hybrid DFT (HSE06) gives the (0 0 1) face of TaPt₂ intermetallic (space group Pnma) (4.3 Å film) an E_vac − EF of 4.12 eV. DFT (PBEsol) predicts that a neutral W vacancy in NbVW intermetallic (space group Imma) (36-atom cell) has a density of states N(E) averaged over approximately EF ± 0.4 eV of 0.782 states/eV per atom. DFT (r2SCAN) gives S replacing Te in indium bismuth telluride (In₄BiTe₂) (space group I4₁/amd) (1 in 8) a ΔE_sub of -0.26 eV. DFT (r2SCAN) gives the (1 1 0) face of indium sulfide (In₅S₇) (space group C2/m) (10.8 Å film) an E_vac − EF of 5.49 eV. DFT (r2SCAN) gives Fe₅Ga intermetallic (space group C2/m) a cell length a of 8.590 Å, a b-axis length of 4.078 Å, a lattice parameter c of 5.017 Å, a ρ_calc of 8.081 g/cm³, an average distance from each atom to its closest neighbor of 2.460 Å and a lattice angle β of the conventional cell of 125.3 °. DFT (LDA) predicts that Sr replacing Mg in magnesium vanadium iodide (MgVI₄) (space group R3̄m) (1 in 4) (remark: doubtful: it includes the strain energy of another functional's geometry) has a ΔE_sub of -1.41 eV. DFT (r2SCAN) predicts that the (100) surface of Mg3Ir2Cu (space group Cmmm) (4.3 Å film) has an average distance from each atom to its closest neighbor of 2.527 Å, a geometric slab thickness excluding atomic radii of 3.067 Å and a minimum atomic pair distance r_min of 2.433 Å. DFT (r2SCAN) predicts that a (110) film of MnNi2Al3 (about 8 Å thick, with Ga for the outermost Al) has a magnetic moment of 0.49 μ_B/atom. DFT (LDA) gives Pb₂GeTe₂Se (space group C2/c) (remark: doubtful) a hole effective mass (harmonic mean over directions) of 0.079 mₑ. hybrid DFT (HSE06) gives Mo replacing vanadium in magnesium vanadium oxide (Mg₃VO₄) (space group Pm3̄m) (1 in 4) (remark: doubtful) a theoretical largest eigenvalue gap in the neighborhood of the Fermi level of 0.910 eV. DFT (PBEsol) gives a neutral Sr vacancy (7-fold site) in Sr₃AuSn₃ intermetallic (space group P1̄) (28-atom cell) a density of states N(E) averaged over approximately EF ± 0.4 eV of 0.413 states/eV per atom. DFT (LDA) gives the (0 0 1) face of cesium beryllium fluoride (CsBeF₃) (space group P2₁2₁2₁) (19.4 Å film) (remark: doubtful: it includes the strain energy of another functional's geometry) a surface energy of 0.17 J m⁻². DFT (LDA) gives the (1 0 0) face of silver cadmium aluminum sulfide (AgCd₂AlS₄) (space group I4̄2m) (5.7 Å film) an electron affinity χ of 4.81 eV. DFT (LDA) gives the (112̄0) face of scandium silver telluride (ScAgTe₂) (space group R3m) (8.4 Å film) an electron affinity χ of 4.54 eV. r2SCAN+rVV10 gives Ga replacing Si in yttrium cobalt silicide (Y₃Co₇Si₂) (space group C2/m) (1 in 6) (remark: doubtful: it includes the strain energy of another functional's geometry) a ΔE_sub of 0.68 eV. DFT (PBEsol) gives a neutral In vacancy in a sheet of InSiS₃ (30-atom cell, from the pure elements) a defect formation enthalpy ΔHf of 1.69 eV. WC gives a neutral Au vacancy (6-fold site) in Au₅AgGa₂ intermetallic (space group I4/mcm) (32-atom cell, from the pure elements) (remark: doubtful: it includes the strain energy of another functional's geometry) a defect formation enthalpy ΔHf of 0.34 eV. DFT (r2SCAN) predicts that Mg substituting for Si in FeB-type TiSi (space group Pnma) (25% Mg) has a density of states N(E) averaged over approximately EF ± 0.4 eV of 0.635 states/eV per atom. hybrid DFT (HSE06) gives the (1 1 0) face of strontium calcium sulfide (Sr₃CaS₄) (space group P4/mmm) (14.7 Å film) an average distance from each atom to its closest neighbor of 2.913 Å, a geometric slab thickness excluding atomic radii of 12.05 Å and a minimum atomic pair distance r_min of 2.798 Å. DFT (PBEsol) predicts that a (110) surface slab of manganese rhodium telluride (MnRhTe) (about 11 Å thick (on the ordered crystal's own axes), with Cd for the outermost Mn) has a magnetic moment of 0.75 μ_B/atom. r2SCAN+rVV10 predicts that Co replacing Ni in NiLi₂O₆I (space group R3) (1 in 4) has a density of states N(E) averaged over approximately EF ± 0.4 eV of 0.298 states/eV per atom, a spin polarization near the Fermi level of -34.87 %, a net spin magnetisation per cell of 12.99 Bohr magnetons and a max. atomic spin moment ms of 3.130 Bohr magnetons. hybrid DFT (HSE06) gives manganese cobalt nickel phosphide (Mn₆CoNiP₈) (space group Cm) a density of states N(E) averaged over approximately EF ± 0.4 eV of 0.236 states/eV per atom. GAM predicts that the (1 0 0) face of Co₂PtPd intermetallic (space group P4/nmm) (8.0 Å film) has a theoretical energy band gap of 0.00 eV. optB86b-vdW gives hafnium titanium nitride (HfTiN₂) (space group C2/m) a density of states N(E) averaged over approximately EF ± 0.4 eV of 0.394 states/eV per atom.